DFT results

When a Si atom (in C4H13N2Si; bonded to H and 2 N, and to Ti of the surface) of the adsorbed product of the step SiH(NMe2)3 → SiH(NMe2)2* + NMe2* on pristine TiN (100) facet (surface coverage 0.86 nm⁻²) is calculated with RPBE ΔSCF on r²SCAN+rVV10 geometries (remark: not checked against measurements; the program warned about the relaxation's electronic state; the product may have lower forms; the hole is probably overscreened in this small cell), the core-level Si 2p3/2 binding-energy shift (relative to Si bonded to H and 3 N in gaseous SiH(NMe2)3, after adding the adsorbate-free surface's work function) is -3.20 eV.

When a Si atom (bonded to 3 H and N, and to O of the surface) of intact adsorbed trisilylamine on hydroxylated anatase TiO2(001), with 4.7 terminal OH per nm² (coverage 0.78 per nm²) is calculated with HSE06 ΔSCF on r²SCAN+rVV10 geometries (remark: not checked against measurements; the real surface's full reconstruction is left out), the ΔEB(Si 2p3/2) relative to gaseous SiH3(NSi2H6) (reference Si bound to 3 H and N) is -0.42 eV.

When a Si atom (in C6H15O3Si; bonded to 3 O, and to O of the surface) of reacted Si(OEt)4 (split into C6H15O3Si (on Hf and O) and C2H5O (on Hf)) on monoclinic HfO2 with a fluorinated (001) face carrying bridging fluorine at an areal density of 7.6 nm⁻² (surface coverage 0.95 nm⁻²) is calculated with HSE06 ΔSCF on r²SCAN+rVV10 geometries (remark: not checked against measurements; one of several forms of this termination; the surface is metastable, as it has a lower form; other products may be lower), the core-level Si 2p3/2 binding-energy shift (relative to Si bonded to 4 O in gaseous Si(OEt)4) is 0.94 eV.

When a Si atom (in a molecule with no bond to the surface; bonded to O and 3 C) of intact adsorbed SiMe3(OH) on hydroxylated α-cristobalite SiO2(101) (single silanols, 4.9 OH/nm²) (surface coverage 0.61 nm⁻²) is calculated with r²SCAN ΔSCF on r²SCAN+rVV10 geometries (remark: not checked against measurements), the core-level Si 2p3/2 binding-energy shift (relative to Si bonded to O and 3 C in gaseous SiMe3(OH)) is 0.15 eV, the initial-state part of the Si 2p3/2 shift (relative to Si bonded to O and 3 C in gaseous SiMe3(OH)) is 0.78 eV and the final-state (screening) part of the Si 2p3/2 shift (relative to Si bonded to O and 3 C in gaseous SiMe3(OH)) is -0.63 eV.

When a Si atom (in SiH3; bonded to 3 H, and to 2 La of the surface) of reacted Si2H6 (split into SiH3 (on O) and SiH3 (on La)) on unfunctionalized (0001) face of hexagonal La2O3 (surface coverage 0.83 nm⁻²) is calculated with HSE06 ΔSCF on r²SCAN+rVV10 geometries (remark: not checked against measurements; other products may be lower; a little less sure, as it converged slowly), the Si 2p3/2 core-level shift (CLS) from the line of Si with bonds to 3 H and to Si in gas-phase Si2H6 is -2.77 eV.

We ran r²SCAN ΔSCF on r²SCAN+rVV10 geometries on a Si atom (in C4H13N2Si; bonded to H and 2 N, and to O of the surface) of the adsorbed product of the step O-H* + SiH(NMe2)3 → O-SiH(NMe2)2* + HNMe2 on (0001)-oriented wurtzite-phase ZnO, surface-hydroxylated to 5.6 bridging OH groups/nm² (surface coverage 0.92 nm⁻²) (remark: not checked against measurements; the slab has an unscreened polarization field; the product may have lower forms) and found that its Si 2p3/2 core-level binding energy shift relative to Si bonded to H and 3 N in SiH(NMe2)3 vapor is -1.53 eV, its initial-state part of the Si 2p3/2 shift (relative to Si bonded to H and 3 N in gaseous SiH(NMe2)3) is -0.51 eV and its final-state (screening) part of the Si 2p3/2 shift (relative to Si bonded to H and 3 N in gaseous SiH(NMe2)3) is -1.02 eV.

When a Si atom (in C8H21N2Si; bonded to H and 2 N, and to O of the surface) of reacted SiH2(NHtBu)2 (split into C8H21N2Si (on Cu and O) and OH (with O from the slab, with no bond to the surface)) on pristine Cu2O (111) facet (surface coverage 0.81 nm⁻²) is calculated with r²SCAN ΔSCF on r²SCAN+rVV10 geometries (remark: not checked against measurements; another termination may be more stable; the surface is metastable, as it has a lower form; includes a rearrangement of the slab; other products may be lower), the core-level Si 2p3/2 binding-energy shift (relative to Si bonded to 2 H and 2 N in gaseous SiH2(NHtBu)2) is 0.71 eV, the initial-state part of the Si 2p3/2 shift (relative to Si bonded to 2 H and 2 N in gaseous SiH2(NHtBu)2) is 2.01 eV and the final-state (screening) part of the Si 2p3/2 shift (relative to Si bonded to 2 H and 2 N in gaseous SiH2(NHtBu)2) is -1.30 eV.

We ran r²SCAN ΔSCF on r²SCAN+rVV10 geometries on a Si atom (in C2H6Si; bonded to 2 C, and to 3 Ta of the surface) of reacted SiMe3Cl (split into C2H6Si (on Ta), CH3 (on Ta) and Cl (on Ta)) on bare θ-TaN(0001), ending in Ta (coverage 1.12 per nm²) (remark: not checked against measurements; the surface is metastable, as it has a lower form; other products may be lower) and found that its Si 2p3/2 core-level shift relative to Si bonded to 3 C and Cl in gas-phase SiMe3Cl (adsorbate-free surface's work function added) is -2.43 eV, its initial-state part of the Si 2p3/2 shift (relative to Si bonded to 3 C and Cl in gaseous SiMe3Cl, after adding the adsorbate-free surface's work function) is 1.01 eV and its final-state (screening) part of the Si 2p3/2 shift (relative to Si bonded to 3 C and Cl in gaseous SiMe3Cl, after adding the adsorbate-free surface's work function) is -3.44 eV.